D022 TaAl3 (space group I4/mmm), -2% uniaxial strain along [001] by PBE (remark: without LO-TO splitting) -> highest Γ-point phonon frequency 348 cm⁻¹
InB2As2P (space group P3m1) by PET-OMat-S (machine-learned potential) (remark: without LO-TO splitting) -> highest Γ-point phonon frequency 741 cm⁻¹
Y2BiO2 (space group I4/mmm), biaxially strained by -0.75% in the (001) plane by PBEsol (remark: without LO-TO splitting) -> highest Γ-point phonon frequency 545 cm⁻¹
CuSnO2 (space group P4mm) by vdW-DF-cx (remark: doubtful: it relaxed to a cell whose proportions differ from the given one's by over 8%; without LO-TO splitting) -> highest Γ-point phonon frequency 526 cm⁻¹